Calculated properties

compound; symmetry; method; result
HfMn; Pm-3m; DFT-r2SCAN; "wavelength (dip in reflectance) 540 nm; reflectance (dip in reflectance) 31 %"
HfTiAuIn; P4mm; DFT-r2SCAN; "absorption of a small sphere in water (400 to 700 nm) 18 μm²/μm³; absorption of a small sphere in water (700 to 1350 nm) 6.3 μm²/μm³"